Computed values

- YTe$_3$ in Cmcm: PBE+D3(BJ) heat of formation -0.98 eV/atom
- La3YO4I4 in I4mm: PBE+D3(BJ) heat of formation -2.97 eV/atom
- GeBi$_2$Te$_4$ in R3m, nanosheet, 1-layer slab: PET-OMAD-S (machine-learned potential) (remark: doubtful: it includes the strain energy of another functional's geometry) heat of formation -0.15 eV/atom
- LaTaO$_4$ in P2/c: PBE heat of formation -3.27 eV/atom